[r2SCAN+rVV10] NF₃ on Ge(100)-(2×1) where every dimer carries one OH on one atom and one H on the other, the OH always on the same side of the row, adsorbed without dissociation, 0.78/nm² (remark: at best metastable, as a reacted form is lower in r2SCAN+rVV10): nearest nonbonded approach of adsorbate F to surface H = 2.29 Å, largest change in F-N bond length on adsorption = 0.007 Å